Within G0W0@ωB97X-D3(BJ)//ωB97X-D3(BJ), gaseous Si(NH2)(NMe2) (name: amido(dimethylamido)silicon) (remark: not checked against measurements) is found to have an IE of occupied level 11, numbered from the top with degenerate levels merged of 20.7 eV, an IE of occupied level 12, numbered from the top with degenerate levels merged of 23.1 eV, an IE of occupied level 13, numbered from the top with degenerate levels merged of 26.6 eV and an IE of occupied level 14, numbered from the top with degenerate levels merged of 27.8 eV.
Within G0W0@ωB97X-D3(BJ)//ωB97X-D3(BJ), gaseous SeMe(CF3) (name: methyl(trifluoromethyl)selenium) (remark: not checked against measurements) is found to have an IE of occupied level 11, numbered from the top with degenerate levels merged of 20.3 eV, an IE of occupied level 12, numbered from the top with degenerate levels merged of 21.7 eV, an IE of occupied level 13, numbered from the top with degenerate levels merged of 23.5 eV, an IE of occupied level 14, numbered from the top with degenerate levels merged of 25.1 eV, an IE of occupied level 15, numbered from the top with degenerate levels merged of 38.3 eV and an IE of occupied level 16, numbered from the top with degenerate levels merged of 41.0 eV.